Simulation summary

Crystal	Symmetry	Case	Method	Formation energy [eV]
Sc8CS4	R-3m	neutral C interstitial, 26-atom cell, from the pure elements	r2SCAN	-2.24